DFT results

When a Fe interstitial in monoclinic hafnium oxide in #14 (charge -1, spin 1/2, about C1 symmetry, nucleus: Hf with 7 O at 2.04 to 2.25 Å, 4.43 Å from the atom with the most spin) is calculated with DD-PBE0 on HSE06 geometries, the spin density integrated over the atom's Voronoi cell is 0.005 electrons.

When a complex of a N substitutional on O and a N substitutional on O in α-alumina in #167 (charge -1, spin 1/2, about C1 symmetry, nucleus: Al with 5 O at 1.87 to 2.01 Å and 1 N at 1.98 Å, 1.98 Å from the atom with the most spin) is calculated with r2SCAN on HSE06 geometries, the spin density integrated over the atom's Voronoi cell is 0.007 electrons.

When a missing O atom in hafnium silicate in #141 (charge +1, spin 1/2, about Cs symmetry, nucleus: Hf with 7 O at 2.06 to 2.22 Å, 3.12 Å from the atom with the most spin) is calculated with r2SCAN on HSE06 geometries (remark: this charge is never the stable one), the spin density integrated over the atom's Voronoi cell is 0.036 electrons.

We ran DD-PBE0 on HSE06 geometries on a Fe interstitial in gallium nitride (charge +2, spin 2, about Cs symmetry, nucleus: Ga with 4 N at 1.89 to 2.06 Å and 1 Fe at 2.52 Å, 2.52 Å from the atom with the most spin, mean of 2 alike) and found that its spin density integrated over the atom's Voronoi cell is -0.001 electrons.

When a C interstitial in zinc blende SiGe in #216 (an ordered alloy, charge -1, spin 1/2, about Cs symmetry, nucleus: Ge with 1 C at 1.88 Å and 2 Si at 2.32 Å, with the most spin) is calculated with PBEsol on HSE06 geometries, the spin density integrated over the atom's Voronoi cell is 0.308 electrons.

We ran PBEsol on HSE06 geometries on a missing Sn atom in rutile tin dioxide (charge -2, spin 1, about Ci symmetry, nucleus: Sn with 6 O at 2.04 to 2.07 Å, 3.96 Å from the atom with the most spin, mean of 2 alike) (remark: this charge is never the stable one) and found that its spin density integrated over the atom's Voronoi cell is 0.000 electrons.

When a Cr substitutional on Si in 4H-silicon carbide (4H polytype, charge -2, spin 2, on the quasi-cubic site of Si, about C3v symmetry, nucleus: Si with 4 C at 1.81 to 1.90 Å, 3.08 Å from the atom with the most spin, mean of 6 alike) is calculated with DD-PBE0 on HSE06 geometries, the spin density integrated over the atom's Voronoi cell is 0.039 electrons.

When a complex of C on a lattice site and a Cr interstitial in silicon (charge 0, spin 2, about Cs symmetry, nucleus: Si with 4 Si at 2.31 to 2.39 Å and 1 Cr at 2.57 Å, 2.57 Å from the atom with the most spin) is calculated with DD-PBE0 on HSE06 geometries, the spin density integrated over the atom's Voronoi cell is 0.036 electrons.

We ran PBEsol on HSE06 geometries on a Ti interstitial in β-silicon nitride (charge +1, spin 3/2, about S6 symmetry, nucleus: Si with 4 N at 1.71 to 1.76 Å, 2.82 Å from the atom with the most spin, mean of 6 alike) and found that its spin density integrated over the atom's Voronoi cell is 0.033 electrons.

When a Cr substitutional on Si in quartz (silica) in #154 (charge -2, spin 2, about C2 symmetry, nucleus: Si with 4 O at 1.55 to 1.65 Å, 3.12 Å from the atom with the most spin, mean of 2 alike) is calculated with DD-PBE0 on HSE06 geometries, the spin density integrated over the atom's Voronoi cell is 0.004 electrons.

When a Cu substitutional on Si in sinoite (disilicon dinitride oxide) (charge +1, spin 2, about C1 symmetry, nucleus: Si with 1 O at 1.61 Å and 3 N at 1.71 to 1.74 Å, 3.15 Å from the atom with the most spin, mean of 2 alike) is calculated with HSE06 hybrid DFT, the spin density integrated over the atom's Voronoi cell is 0.003 electrons, the local s-channel spin population (PAW-sphere projection) is -0.004 electrons, the atomic p spin population ρ<sub>p</sub> (PAW sphere) is -0.007 electrons and the atomic d spin population ρ<sub>d</sub> (PAW sphere) is 0.005 electrons.

We ran PBEsol on HSE06 geometries on a complex of a F interstitial and a H interstitial in m-zirconia (charge -1, spin 1/2, about C1 symmetry, nucleus: Zr with 7 O at 2.06 to 2.23 Å, 3.42 Å from the atom with the most spin) (remark: this charge is never the stable one) and found that its spin density integrated over the atom's Voronoi cell is 0.041 electrons.

When P on O's site in beta-Ga2O3 in C2/m (charge 0, spin 1/2, on the O site with 3 Ga at a mean 1.91 Å, about Cs symmetry, nucleus: P with 3 Ga at 2.20 to 2.28 Å, part of the defect and with the most spin) is calculated with DD-PBE0 on HSE06 geometries (remark: this charge is never the stable one), the spin density integrated over the atom's Voronoi cell is 0.669 electrons.

When the divacancy in cubic diamond (carbon) (charge 0, spin 1, about C2 symmetry, nucleus: C with 4 C at 1.54 to 1.56 Å, 4.4 Å from the atom with the most spin, mean of 2 alike) is calculated with r2SCAN on HSE06 geometries (remark: the ground state is unsure; may be spin-contaminated), the spin density integrated over the atom's Voronoi cell is -0.021 electrons.

When a hafnium–oxygen divacancy in HZO in #7 (polar orthorhombic phase, Hf and Zr in alternate (001) planes, charge -3, spin 1/2, on the O site with 2 Hf and 1 Zr at a mean 2.11 Å, about C1 symmetry, nucleus: Hf with 6 O at 2.02 to 2.23 Å, 3.54 Å from the atom with the most spin) is calculated with PBEsol on HSE06 geometries, the spin density integrated over the atom's Voronoi cell is 0.195 electrons.

When interstitial P in indium phosphide (charge 0, spin 1/2, about Cs symmetry, nucleus: In with 4 P at 2.52 to 2.57 Å, 4.12 Å from the atom with the most spin) is calculated with HSE06 hybrid DFT, the spin density integrated over the atom's Voronoi cell is 0.006 electrons, the local s-channel spin population (PAW-sphere projection) is -0.002 electrons, the atomic p spin population ρ<sub>p</sub> (PAW sphere) is -0.002 electrons and the atomic d spin population ρ<sub>d</sub> (PAW sphere) is 0.005 electrons.